Computed values

We ran WC on Co₂HfSi₂ (cobalt hafnium silicide) (No. 139) (uniaxial strain ∥ [001]: +2.4%) and found that its atomic volume is 13 Å³/atom.
When Sn4Se5S3 (Cm) (+2% biaxial strain in the (010) plane, other dimensions held) is calculated with PET-MAD-S 1.6 (machine-learned potential), the ΔE vs. the undeformed cell is 5.857 meV per atom and the mean in-plane stress (negative in compression) is 1.770 GPa.
We ran PBEsol on Ga₂AlAs₃ (gallium aluminum arsenide) (No. 156) (ε_biax = -1.5% in the (0001) plane) and found that its atomic volume is 22 Å³/atom.
When PbSi₃C₂Ge₂ (No. 156) (at a pressure of 2 GPa) is calculated with rev-vdW-DF2, the (V − V_0)/V_0 is -2.506 %.
We ran r²SCAN on perovskite KMgF₃ and found that its a-axis length is 3.981 Å, its volumetric mass density is 3.169 g/cm3 and its mean NN distance is 2.155 Å. Experimentally, it has a = 4.01 Å (E2_1 (perovskite type)) and a density of 3.15 g/cm³ (perovskite, single crystal, 293 K, bulk density).
When cubic perovskite CsMgF₃ is calculated with PBE, the lowest ω_opt(Γ) (< 0 if imaginary) is 140.6 cm^-1, the ⟨ε_∞⟩ is 2.427, the isotropically averaged refractive index n(λ → ∞) is 1.558 and the linear birefringence (e-ray index minus o-ray index) is 0.000.
When anatase-type SnO2 (I41/amd) (-3% biaxial strain in the (100) plane) is calculated with HSE06@PBE, the calculated band gap is 3.6 eV. Measurements on SnO2 (P42/mnm) find a band gap of 3.7 eV (n-type).
When Pb₂HgSTe₂ (No. 156) is calculated with PBEsol (remark: without LO-TO splitting), the highest optical phonon frequency at Γ is 223 cm^-1.
We ran HSE06@PBE on Sr2Br3I (P-6m2) (+1.5% biaxial strain in the (10-10) plane) and found that its calculated E_g^dir is 4.034 eV.
We ran GW (G₀W₀@PBE) on ordered Ga₀.₅Al₀.₅Sb (No. 115) and found that its calculated E_g^dir is 1.230 eV.
When SrFe₂TiO₆ (strontium iron titanium oxide) (No. 123) is calculated with CHGNet 0.3.0 (machine-learned potential), the lowest ω_opt(Γ) (< 0 if imaginary) is -332.3 cm^-1.
We ran PBEsol on ordered Ta₀.₅Nb₀.₅Co₂ (No. 187) and found that its a-axis length is 4.707 Å, its c-axis lattice parameter is 7.637 Å, its volumetric mass density is 11.55 g/cm3, its mean NN distance is 2.471 Å, its distance from tantalum to the closest atom in its first coordination shell is 2.748 Å and its maximum first-shell Ta–neighbour separation r_max is 2.891 Å.
We ran GLLB-SC on orthorhombic BaPbO₃ and found that its electron band mass is 0.40 m0.
When Fe₂Co₂PdPtMnNi (No. 160) (at a pressure of 6 GPa) is calculated with PBE, the magnetic moment per atom is 1.7 μB/atom.
We ran MACE-MPA-0 (machine-learned potential) on CoPdNi₂ intermetallic (No. 160) and found that its G_H is 91.45 GPa, its Hill Young's modulus E_H is 237.9 GPa, its C11 is 340.9 GPa, its C12 is 147.9 GPa, its C13 is 114.2 GPa and its C33 is 356.0 GPa.
We ran GLLB-SC on ScGaO₃ (scandium gallium oxide) (No. 194) (ε_biax = +2% in the (0001) plane) and found that its calculated band gap is 5.2 eV.